CH2C(CH)OH* → CH2C(CH)O* + H* on Cu(111) / optB88-vdW//rev-vdW-DF2 (remark: the same calculation in rev-vdW-DF2 missed its lab check) / barrier height from the adsorbed reactant to the transition state: 1.32 eV